First-principles data

According to DFT (r2SCAN), ScTiTaO₆ (space group P2₁/c, #14) has a volume per atom of 11.2 Å³/atom.

According to r²SCAN+D4, AgHg₂AsCl₂ (space group I-42d, #122) has an electron DOS mass of 0.20 m_e, a smallest splitting between the lowest and next conduction bands near the conduction band minimum of 2.48 eV, an electron effective mass in the lightest direction of 0.19 m_e, an effective electron mass mn* in the direction of largest mass of 0.24 m_e, a CB to CB+1 separation ΔE at the CBM k-point of 2.61 eV and a density of states effective mass of holes mdh of 1.40 m_e.

At the DFT (r2SCAN) level, C15 ThMg₂ shows a calculated energy band gap of 0.00 eV.

According to r²SCAN+rVV10, Cs₃MgI₅ (space group I4/mcm, #140) has a volume per atom of 46.6 Å³/atom.

At the DFT (r2SCAN) level, Ti₂O₃S (space group C2, #5) shows a volume per atom of 14.4 Å³/atom.

At the hybrid DFT (HSE06) level, ordered TlI₀.₅Br₀.₅ (space group Fm-3m, #225) shows a calculated energy band gap of 2.25 eV.

At the r²SCAN+rVV10 level, RbHgCl (space group P4/nmm, #129) shows a net spin moment of 0.00 μB/atom.

At the DFT (r2SCAN) level, Li₃Pd₂ (space group R-3m, #166) shows a D_calc of 5.27 g cm⁻³, an energy relative to the most stable decomposition products of 51 meV/atom, a cohesive energy of 2.91 eV per atom and a DOS(EF) of 0.26 per eV per atom.

At the DFT (r2SCAN) level, OsSe₂ (space group Pnnm, #58) shows a D_calc of 10.39 g cm⁻³, an energy relative to the most stable decomposition products of 6 meV/atom and a cohesive energy of 4.65 eV per atom. When OsSe2 (Pa-3) is measured, the cohesive energy is 4.42 eV per atom (heats of formation).

According to PBE0, KBr₂Cl (space group P2/m, #10) has a formation energy from the elements of -1.05 eV per atom.

According to DFT (LDA), La₂IrI (space group R-3m, #166) has a D_calc of 8.28 g cm⁻³ and a DOS(EF) of 0.36 per eV per atom.

According to PBEsol with the coupling to phonons, GaBr (space group P-3m1, #164) has a linear specific heat coefficient of 1.70 mJ/(mol K²).

At the GW (G0W0 from r²SCAN) level, ordered Ba₀.₅Sr₀.₅HfO₃ (space group Cmcm, #63) shows a calculated energy band gap of 6.01 eV.

According to DFT (r2SCAN), Rb₂Li₂ZrTe₄ (space group C2/m, #12) has a static dielectric constant κ of 31.4.

According to DFT (r2SCAN), Ru2AlSi2 (space group P-3m1) has a formation energy from the elements of -0.43 eV per atom.

According to r²SCAN+rVV10, RbAu (space group Fm-3m, #225) has a D_calc of 5.85 g cm⁻³, an energy relative to the most stable decomposition products of 111 meV/atom and a cohesive energy of 2.47 eV per atom. When RbAu (CsCl type, Pm-3m) is measured, the density is 6.78 g/cm³.

According to DFT-PBEsol, Li2PdCu (space group Fm-3m) has a volume per atom of 12.2 Å³/atom.

At the r²SCAN+rVV10 level, BaCuP (space group P6₃/mmc, #194) shows a formation energy from the elements of -0.90 eV per atom.

According to hybrid DFT (HSE06), Rb₂Hg₃Sn₂F₁₂ (space group C2/m, #12) has a calculated direct gap Eg^dir of 3.46 eV.

According to hybrid DFT (HSE06), K₄HgSb₂ (space group R-3m, #166) has a calculated energy band gap of 1.52 eV.

According to hybrid DFT (HSE06), Ag₆SbAsS₆ (space group R3, #146) has a calculated energy band gap of 1.79 eV.

According to hybrid DFT (HSE06), Li₂HgSnTe₄ (space group I-4, #82) has a formation energy from the elements of -0.60 eV per atom.

At the DFT (r2SCAN) level, Ca3TlO (space group Pm-3m) shows a volume per atom of 22.8 Å³/atom.

According to r²SCAN+rVV10, SrPbI₄ (space group P2/c, #13) (remark: without LO-TO splitting) has a top zone-centre optical mode of 121 1/cm.

At the r²SCAN+rVV10 level, ordered Cs₀.₄Li₀.₆I (space group C2/m, #12) shows a volume per atom of 37.9 Å³/atom.

At the DFT (r2SCAN) level, Rb₃VO₄ (space group I-42m, #121) shows a formation energy from the elements of -2.29 eV per atom.

According to r²SCAN+rVV10, SiSeS (space group I212121) has a dn_avg/dP of 38.50 10⁻³ per GPa, a highest photoelastic stress coefficient of 54.46 per TPa, a largest longitudinal-mode acousto-optic figure of merit of 39.7 10⁻¹⁵ s³/kg and a maximum n⁷p²/(ρv) for Brillouin scattering of 1503.3 10⁻⁹ m² s/kg.

At the DFT (r2SCAN) level, CaSi2H4I2 (space group P3m1) shows a smallest splitting between the lowest and next conduction bands near the conduction band minimum of 1.51 eV, a minimum energy spacing between the highest and second-highest valence bands near the band edge of 0.00 eV and a ⟨mh*⟩ parallel to the layers (r²SCAN) of 0.37 m_e.

At the DFT (r2SCAN) level, MgZnC (space group F-43m, #216) shows a net spin moment of 0.00 μB/atom.

At the hybrid DFT (HSE06) level, AgInTe₂ (space group Pmc2₁, #26) shows a calculated direct gap Eg^dir of 0.77 eV, a D_calc of 5.78 g cm⁻³ and an energy relative to the most stable decomposition products of 8 meV/atom. As measured, AgInTe2 (I-42d) has a smallest direct gap of 1.12 eV (300 K, absorption). As measured, AgInTe2 (chalcopyrite, I-42d) has a density of 6.12 g/cm³ (X-ray).

At the r²SCAN+D4 level, Hg₂Br (space group C2/m, #12) shows a volume per atom of 32.8 Å³/atom.

At the DFT (r2SCAN) level, MgAlS₄ (space group P-1, #2) shows a formation energy from the elements of -0.95 eV per atom.